{"compound": "ordered PdSn₀.₅Ge₀.₅", "space_group": "Pmn2₁", "system": "-1% uniaxial strain along [100]", "method": "DFT (LDA)", "density of states within about 0.2 eV of the Fermi level [states/eV per atom]": 0.233, "energy relative to the unstrained cell [meV/atom]": 0.317, "uniaxial stress, positive in tension [GPa]": -0.527}
{"compound": "Sc₂Se₃ (scandium sesquiselenide)", "space_group": "Pnma", "system": "-2% biaxial strain in the (100) plane", "method": "revTPSS", "remark": "doubtful: the gap is so narrow that the bands may be inverted", "mean electron effective mass [m_e]": 0.57}
{"compound": "AuCuSn₂", "space_group": "P-3m1", "system": "-0.8% biaxial strain in the (10-10) plane", "method": "DFT-PBEsol", "volume [Å³/atom]": 20}
{"compound": "CsLiPb2Cl6", "space_group": "P4/mmm", "system": "at 4.5 GPa", "method": "DFT-PBE", "volume [Å³/atom]": 31}
{"compound": "AsAlNSb", "space_group": "P3m1", "method": "DFT-PBEsol", "formation energy [eV/atom]": 0.4}
{"compound": "Ba₂PTaS₆", "space_group": "R-3", "method": "DFT-PBE", "mean electron effective mass [m_e]": 0.15}
{"compound": "Na₂KS₃", "space_group": "Amm2", "system": "+0.75% uniaxial strain along [100]", "method": "PET-OMAD-S (machine-learned potential)", "energy relative to the unstrained cell [meV/atom]": 0.128, "uniaxial stress, positive in tension [GPa]": 0.219}
{"compound": "RuTaO₄", "space_group": "Cmmm", "method": "DFT-PBE", "volume [Å³/atom]": 12}
{"compound": "SrSm", "space_group": "R-3m", "method": "MACE-MPA-0 (machine-learned potential)", "lowest optical phonon at the zone centre (negative if imaginary) [cm⁻¹]": 22.58}
{"compound": "YInAlN3", "space_group": "P3m1", "method": "DFT-PBE", "volume [Å³/atom]": 12}
{"compound": "CuPt-ordered In₀.₅Ga₀.₅As", "method": "DFT (LDA)", "bulk modulus [GPa]": 64}
{"compound": "Ge₂As₂Te₅", "space_group": "P-3m1", "system": "+3% uniaxial strain along [11-20], other dimensions held", "method": "rev-vdW-DF2", "remark": "doubtful: the gap is so narrow that the bands may be inverted", "hole mass (harmonic mean over directions) [m_e]": 0.190}
{"compound": "NaYF4", "space_group": "R-3m", "system": "at 5 GPa", "method": "PET-OMat-S (machine-learned potential)", "volume [Å³/atom]": 13}
{"compound": "Ta₃VO₁₀", "space_group": "Amm2", "method": "HSE03", "remark": "doubtful: the cell's symmetry or starting geometry may have kept it from a lower structure", "calculated smallest direct gap [eV]": 3.057}
{"compound": "Ru₅Cu₃", "space_group": "Im-3m", "system": "at 8 GPa", "method": "DFT-PBEsol", "net magnetic moment [μB/atom]": 0.4}
{"compound": "Cs2YAgF6", "space_group": "Fm-3m", "system": "+4.5% biaxial strain in the (110) plane, other dimensions held", "method": "DFT-r2SCAN", "static dielectric constant": 16}